Calculations on an O atom (bonded to 3 Hf at 1.98 to 2.15 Å; 4.3 Å into the amorphous HfO2 from the SiO2/HfO2 interface nearest the channel's upper face) in a stack of Si(110)/SiO₂/HfO₂ stack with HSE (remark: one small model of the interface) yield a ground-state intrinsic atomic orbital (IAO) charge on the oxygen atom of -0.74 e.

Calculations on an O atom (bonded to 1 Ga at 1.84 Å and 2 In at 2.04 to 2.15 Å; 0.6 Å into the amorphous InGaZnO4 from the interface) in a stack of a-SiO₂/a-InGaZnO₄ stack (model 2) with HSE (remark: one small model of the interface) yield a ground-state intrinsic atomic orbital (IAO) charge on the oxygen atom of -0.84 e.

With HSE, we obtain for an O atom (bonded to 2 Hf at 1.92 to 1.94 Å with an angle of 154°; 0.6 Å into the monoclinic HfO2 from the interface) in a stack of HfO₂ (monoclinic, (001) orientation) on SiO₂ (amorphous) (remark: one small model of the interface) a ground-state intrinsic atomic orbital (IAO) charge on the oxygen atom of -0.69 e.

Calculations on an O atom (bonded to 2 Si at 1.62 to 1.64 Å with an angle of 140°; 2.6 Å from the defect's centre; 5.1 Å into the amorphous SiO2 from the interface) at an O vacancy (charge 0; 5.6 Å into the amorphous SiO2 from the interface) in a stack of SiO₂/Si(111) interface with HSE (remark: one small model of the interface) yield a ground-state intrinsic atomic orbital (IAO) charge on the oxygen atom of -0.91 e.